Calculated properties

Task: estimate the r2SCAN meta-GGA result for the Cl-for-O substitution in amorphous Ga-Zn oxide with 5 Ga to every 1 Zn (at an O site originally bonded to Ga at 1.83 Å, Ga at 1.84 Å, Ga at 1.92 Å) (remark: a learned potential made the glass; not checked against measurements; one site in one model; the ion has left its site, so it's more like an interstitial near a neutral vacancy).
Answer: transition level below conduction band (+1/-1) -0.42 eV

Task: estimate the PBE0-D3(BJ)//ωB97X-D3(BJ) result for Cl-atom loss on electron ionization of gaseous LaCl2I (products: LaClI⁺ + Cl + 2 e⁻) (remark: not checked against measurements).
Answer: thermochemical threshold energy at 0 K 11.17 eV

Q: What does HSE06 on r2SCAN geometries give for an O atom (bonded to 2 Ga and 2 Zn; 2.93 Å from the defect) at interstitial H (charge +1; as a hydroxyl; nearest metals Ga at 2.4 Å, Ga at 2.7 Å, In at 2.7 Å, Zn at 2.8 Å and Ga at 2.9 Å) in amorphous In-Ga-Zn oxide (In:Ga:Zn = 2:3:1) (remark: such values missed their lab check; a learned potential made the glass)?
A: The quadrupole coupling C_Q of ¹⁷O is -1.94 MHz.

Task: estimate the ωB97M-V/SMD//B3LYP-D4 result for the wet-etch step in which aqueous F⁻ breaks the Sn-N bond of Sn(OH)3-NHSn(OH)3 (a surface cluster model of surface-oxidized tin nitride) (3 further explicit waters, etchant at 1 mol/L, a path on which the metal first binds the new group) (remark: this method missed its lab check; includes the metal's uptake of water; the metal may hold too few waters; forms with a further bridge, which can be much lower, were left out).
Answer: electronic energy of the reactant complex relative to the separated reactants -183.9 kJ/mol, electronic energy of the first transition state relative to the separated reactants (Sn-F forms) -173.2 kJ/mol, electronic energy of the intermediate relative to the separated reactants (with the bond whole and a new group other than water on the metal) -222.5 kJ/mol, electronic energy of the second transition state relative to the separated reactants (Sn-N breaks) -151.7 kJ/mol and electronic energy of the product complex relative to the separated reactants -214.3 kJ/mol

Task: estimate the ωB97M(2)//PBE0-D3(BJ) result for the gas-phase reaction Ta(NEtMe)5 + HF → TaF(NEtMe)4 + HNEtMe (remark: not checked against measurements).
Answer: reaction enthalpy at 298 K -110.1 kJ/mol

Q: What does HISS give for the complex formed by a substitutional Pt atom and Na at an interstitial site in elemental silicon (net spin 0 μB at charge +1 and 1 μB at charge 0) (remark: the spin is unsure; the carrier changes its orbital on the way; such barriers missed their lab check, and real ones can be far lower)?
A: The Marcus capture barrier (electron capture at charge +1) is 0.51 eV.

Q: What does r2SCAN+rVV10 give for polar orthorhombic (Pca21) ZrO2 with Ce on 6.25% of the cation sites (clamped to the polar phase's (111) plane at +3% biaxial strain, in its own lowest orientation, one quasi-random Zr30Ce2O64 cell)?
A: The mean Bader charge of Ce is 2.42 e, the mean Bader charge of Zr is 2.69 e and the mean Bader charge of O is -1.34 e.

Q: What does rev-vdW-DF2 give for an ordered monolayer of the silanetriol C12H12O3Si (O-H* + R-Si(OH)3 → O-Si(OH)2R* + H2O, R = biphenyl-4-yl) on α-quartz SiO2(0001) with 9.7 geminal silanols per nm² (4.87 molecules per nm², 2 per cell) (remark: not checked against measurements; the silanes aren't cross-linked; includes a rearrangement of the surface)?
A: The reaction energy per molecule (from the uncoated surface and the gas, negative if favourable) is -0.83 eV and the reaction energy per area (from the uncoated surface and the gas, negative if favourable) is -4.1 eV/nm².

Q: What does scalar-relativistic ωB97M-V give for an isolated system of one neutral aluminum atom and one neutral arsenic atom (lowest electronic state found, head-on collision, by centre-of-mass energy) (remark: not checked against measurements)?
A: The distance of closest approach (at 1 eV) is 1.767 Å, the distance of closest approach (at 3 eV) is 1.658 Å, the distance of closest approach (at 10 eV) is 1.457 Å, the distance of closest approach (at 30 eV) is 1.205 Å, the distance of closest approach (at 100 eV) is 0.914 Å and the distance of closest approach (at 300 eV) is 0.693 Å.

Task: estimate the r2SCAN with spin–orbit coupling result for orthorhombic Ni3Sb (with the a axis shorter than b) (remark: not checked against measurements).
Answer: ballistic conductance per area (across the (111) plane) 0.884 ×10¹⁵ S/m² and ballistic conductance per area (mean over all planes) 0.859 ×10¹⁵ S/m²

Q: What does RPBE//r2SCAN+rVV10 give for the etch step (*Ge)2GeF2 + HF(g) + H2O(g) → (*Ge)GeF3 + *GeH + H2O(g) (HF breaking the Ge-Ge back bond, with H2O as the proton's relay; once the site has reacted with 1 HF) on H-terminated Si0.5Ge0.5(100)-(2×1) surface with one H per dimer atom (1.22 nm² cell) (remark: not checked against measurements; one random arrangement of the alloy)?
A: The co-adsorption energy of both molecules before reaction (negative if bound) is -0.16 eV, the reaction energy (from the separated reactants to the separated products) is 0.33 eV, the reaction energy (from the separated reactants to the adsorbed products, before desorption) is 0.29 eV and the desorption energy of the gaseous product is 0.04 eV.

Q: What does RPBE ΔSCF on r2SCAN+rVV10 geometries give for a surface Al atom (bonded to 6 Ni and 2 Al, and to C of the adsorbate; 0.2 Å above the adsorbate-free surface's top heavy atom) beside intact adsorbed CF3 on bare NiAl(110) surface (coverage 1.08 per nm²) (remark: its lab check passed, but had no case like this; at best metastable, as a reacted form is lower)?
A: The core-level Al 2p3/2 binding-energy shift (relative to the substrate's own line) is -0.15 eV.

Task: estimate the RPBE result for a substitutional Hf atom in nickel (remark: this method missed its lab check).
Answer: relaxation volume 9.4 Å³, slope of the formation energy with tensile biaxial strain in the (111) plane -149 meV/% and slope of the formation energy with tensile strain under uniaxial stress along [100] -30 meV/%

Task: estimate the HISS result for H interstitial in 1:2:1 (In:Ga:Zn) amorphous In-Ga-Zn oxide (171-atom sample no. 6, Fermi level at the conduction band minimum, against ½H2) (remark: a learned potential made the glass; not checked against measurements; includes a lasting rearrangement of the glass).
Answer: formation energy at the most stable site (charge -1, as a hydroxyl beside two trapped electrons) -0.12 eV

Q: What does r2SCAN meta-GGA give for a-In2O3:O_i (charge 0, as a peroxide ion, with O bonded to In at 2.15 Å, In at 2.40 Å, and O bonded to In at 2.20 Å, In at 2.23 Å, In at 2.26 Å) (remark: a learned potential made the glass)?
A: The O-O bond length is 1.484 Å, the highest harmonic wavenumber of the defect's atoms, with the host held is 842 cm-1 and the mean Bader charge of that O is -0.72 e.

Task: estimate the scalar-relativistic r2SCAN result for an isolated system of one neutral sodium atom and one neutral scandium atom (lowest electronic state found, classical scattering by the repulsive part of the potential, Na striking Sc at rest, by laboratory energy) (remark: not checked against measurements).
Answer: nuclear stopping cross section (at 151 eV) 197 eV Å², nuclear stopping cross section (at 453 eV) 303 eV Å², nuclear stopping cross section (at 1511 eV) 467 eV Å² and nuclear stopping cross section (at 4534 eV) 593 eV Å²

Task: estimate the DFT-LDA result for an antiparallel bilayer of HfSe2 in AbC AcB stacking (sites lettered from the bottom, anions in capitals) (remark: not checked against measurements).
Answer: valence band maximum relative to the vacuum above -5.451 eV and conduction band minimum relative to the vacuum above -5.278 eV

Task: estimate the DFT (PBEsol) result for Al on Ru's site at the basal ⟨a⟩ edge dislocation in Ru (space group P63/mmc) (Burgers vector 1/3⟨11-20⟩, line along ⟨1-100⟩, glide plane (0001), one defect per 9.3 Å of line) (remark: the same calculation in r2SCAN missed its lab check in other metals).
Answer: binding energy to the dislocation (positive if they attract) 1.07 eV

Q: What does HSE06 on r2SCAN geometries give for a Ga atom (bonded to 4 O; 3.71 Å from the defect) at an O vacancy (charge 0; the missing O was bonded to 2 In and 1 Ga; nearest metals Ga at 1.6 Å, In at 1.9 Å, In at 2.6 Å, Zn at 2.7 Å and Zn at 2.9 Å) in amorphous In-Ga-Zn oxide (In:Ga:Zn = 2:1:1) (remark: such values missed their lab check; a learned potential made the glass)?
A: The quadrupole coupling C_Q of ⁷¹Ga is -20.4 MHz.

Q: What does HSE06 ΔSCF on r2SCAN+rVV10 geometries give for an O atom (bonded to C, and to Hf of the surface; one of 2 alike) of intact adsorbed CO2 on OH-terminated m-HfO2(-111) (terminal OH: 2.3 nm⁻², bridging OH: 2.3 nm⁻²) (coverage 0.76 per nm²) (remark: its lab check passed, but had no case like this; at best metastable, as a reacted form is lower)?
A: The core-level O 1s binding energy (from the vacuum level of the adsorbate-free surface, calibrated to one measured line) is 537.00 eV and the core-level O 1s binding-energy shift (relative to the substrate's own line) is 1.80 eV.

Q: What does scalar-relativistic PBE0 give for an isolated pair of neutral Mo and Pt atoms (lowest electronic state found, relative to the separate atoms) (remark: not checked against measurements; lacks spin-orbit coupling, which matters here)?
A: The interaction energy (1.1 Å apart) is 149.0 eV, the interaction energy (1.2 Å apart) is 91.29 eV, the interaction energy (1.3 Å apart) is 55.62 eV, the interaction energy (1.4 Å apart) is 33.21 eV, the interaction energy (1.5 Å apart) is 19.27 eV and the interaction energy (1.6 Å apart) is 10.66 eV.

Task: estimate the r2SCAN with HSE06 band edges result for a substitutional Re atom in diamond (carbon) (remark: not converged with the cell's size; such peaks were too low in GaN).
Answer: emission peak if radiative (hole capture at charge -1) 3.24 eV

Task: estimate the ωB97M-V/SMD//B3LYP-D4 with 12 explicit outer waters result for [Zn(H2PO4)(H2O)5]+ (solvent: water) (octahedral, singlet, ligand bound by 1 phosphoryl O, protonated at phosphoryl O ×2; ligand, in any protonation state: phosphate).
Answer: total intrinsic atomic orbital charge on the outer waters 0.31 e

Q: What does HSE06 hybrid DFT give for Ir2La3 (space group R-3) (r2SCAN structure) (remark: the structure isn't fully relaxed)?
A: The mean Fermi velocity is 3.29 ×10⁵ m/s.

Task: estimate the r2SCAN + T-matrix and Boltzmann transport result for F on O's site in wurtzite BeO (space group P63mc) (charge +1, no free-carrier scattering, 1e20 defects/cm³) (remark: this method missed its lab check on dopants that give free carriers; the defect's scattering is probably a little low).
Answer: mean phonon-defect scattering rate (3 THz) 0.21 ns⁻¹, mean phonon-defect scattering rate (4 THz) 0.75 ns⁻¹, mean phonon-defect scattering rate (6 THz) 9.9 ns⁻¹, mean phonon-defect scattering rate (8 THz) 48 ns⁻¹, mean phonon-defect scattering rate (12 THz) 58 ns⁻¹ and mean phonon-defect scattering rate (16 THz) 46 ns⁻¹

Task: estimate the r2SCAN-D4//ωB97X-D3(BJ) result for the gas-phase dissociative ionization e⁻ + SiMe2Cl2 → SiMeCl2⁺ + CH3 + 2 e⁻ (remark: not checked against measurements).
Answer: thermochemical threshold energy at 0 K 11.01 eV

Q: What does r2SCAN ΔSCF on r2SCAN+rVV10 geometries give for a surface Cu atom (bonded to 9 Cu, and to C of the adsorbate; 0.1 Å above the adsorbate-free surface's top heavy atom; one of 3 alike) beside reacted ZnEt2 (split into C2H5Zn (on Cu) and C2H5 (on Cu)) on bare Cu(111) surface (coverage 0.67 per nm²) (remark: its lab check passed, but had no case like this; other products may be lower)?
A: The core-level Cu 2p3/2 binding energy (from the Fermi level, calibrated to one measured line) is 932.63 eV, the core-level Cu 2p3/2 binding-energy shift (relative to the substrate's own line) is -0.18 eV, the initial-state part of the Cu 2p3/2 shift (relative to the substrate's own line) is -0.20 eV and the final-state (screening) part of the Cu 2p3/2 shift (relative to the substrate's own line) is 0.02 eV.

Q: What does ωB97X-D3(BJ) give for the transition state of the gas-phase reaction Ru(EtCp)2 + Si(OH)(NH2)3 → Ru(OSi(NH2)3)(EtCp) + EtCpH (singlet path; second reactant: a molecular model of a silanol on nitride; surface modeled: silicon nitride; EtCpH: 1-ethylcyclopentadiene) (remark: another of the model's groups binds in the highest saddle, which may lie too low)?
A: The H-C distance (forming bond) is 1.41 Å and the H-C Mayer bond order (forming bond) is 0.49.

Task: estimate the HSE06 ΔSCF result for a Si atom (bonded to 1 Ge at 2.38 Å and 2 Si at 2.39 to 2.44 Å; 2.1 Å from the defect's centre; 3.7 Å into the Si0.75Ge0.25 from the interface) at a Si vacancy (charge 0; 4.8 Å into the Si0.75Ge0.25 from the interface) in a stack of SiO2 on Si0.75Ge0.25(001) pseudomorphic to Si (remark: atoms' shifts narrowly missed their lab check; one small model of the interface; the alloy is an ordered stand-in; the frozen core made Si's shifts 12% too large in test molecules).
Answer: core-level Si 2p binding-energy shift (relative to the mean line inside the Si0.75Ge0.25 without the defect) 0.21 eV

Q: What does PBEsol + Boltzmann transport give for fcc Rh(100) under a thin melt-quenched SiOCH layer (layer of 47 atoms per nm², mean of 2 samples, 116 Å² surface cell) (remark: the same calculation in r2SCAN missed its lab check; a learned potential made the layer)?
A: The diffuseness 1 - p of electron scattering (share of drift momentum lost, 0 if specular) is 0.757 and the added resistivity times thickness per surface of a thick film is 5.08 μΩ cm nm.

Q: What does r2SCAN+rVV10 give for the reaction HfCp(OMe)3 → Hf(C5H5)(OMe)2* + OMe* (HfCp(OMe)3 = (cyclopentadienyl)trimethoxohafnium) on pristine W(110) (1.13 nm² cell) (remark: this method missed its lab check on barriers)?
A: The activation barrier (from the adsorbed state) is 0.55 eV and the transition-state energy (relative to the separated reactants) is -3.31 eV.

Task: estimate the HISS result for vacant O site near the boundary between non-crystalline HfO2 and non-crystalline In3GaZn2O8 (0.1 Å into the amorphous HfO2 from interface 1, at a site bonded to 2 Hf + 1 Zn) (remark: one site in one model; one charge is only metastable; not converged with the cell's size; a lower structure may be missing; the same calculation in HSE06 missed its lab check).
Answer: transition level above valence band of amorphous In3GaZn2O8 (+2/0) 4.03 eV